revPBE gives a free-standing 2D crystal of zirconium nitride chloride (biaxial strain ε_∥ = +2.4%) an ionization energy of 6.53 eV.

HSE06 predicts that a free-standing 2D crystal of tungsten disulfide (biaxial strain ε_∥ = -0.5%) has an ionization energy of 6.19 eV.